{"formula": "Au2NiAg", "sg": "F-43m", "xc": "PET-OMat-S (machine-learned potential)", "lowest zone-centre optic mode frequency (negative when imaginary) [cm-1]": 105.3}
{"formula": "HfWO5", "sg": "I4mm", "xc": "SCAN", "remark": "doubtful: it includes the strain energy of another functional's geometry", "formation enthalpy [eV per atom]": -2.8}
{"formula": "CdHgSe2", "sg": "P-4m2", "xc": "RPBE", "theoretical band-gap energy [eV]": 0.0}
{"formula": "SnO2", "sg": "P3221", "xc": "r2SCAN", "elastic tensor component C11 [GPa]": 16.61, "elastic tensor component C12 [GPa]": 13.40, "elastic tensor component C13 [GPa]": 8.03, "elastic tensor component C33 [GPa]": 46.01, "elastic tensor component C44 [GPa]": 2.00}
{"formula": "B2NP", "sg": "P3m1", "case": "uniaxial strain ε = +1% along [0001]", "xc": "GW (G0W0 from PBE)", "theoretical direct gap Eg,dir [eV]": 1.759}
{"formula": "TaPtS4", "sg": "P2/m", "case": "under an applied pressure of 2 GPa", "xc": "PBE+D3(BJ)", "volume per atom [Å³ per atom]": 18}
{"formula": "Al3B5N8", "sg": "P3m1", "case": "under an applied pressure of 3 GPa", "xc": "r²SCAN+D3(BJ)", "theoretical band-gap energy [eV]": 0.0}
{"formula": "V3Mn3Ga2N2", "sg": "P-4m2", "case": "(110) biaxial strain, ε = -1%", "xc": "PBE", "density of states N(E) averaged over approximately EF ± 0.2 eV [states/eV per atom]": 0.860, "degree of spin polarisation around EF [%]": -3.04, "maximum atom-resolved spin moment [μB]": 1.809, "strain-induced change in total energy [meV per atom]": 2.466, "average in-plane stress (tensile positive) [GPa]": -3.392}